DFT results

Within PET-OMat-S (machine-learned potential), triclinic SrCaMg$_{4}$Cu$_{4}$ (space group P-1, triclinic) is found to have a lowest optical phonon at the zone centre (negative if imaginary) of 60.49 cm⁻¹.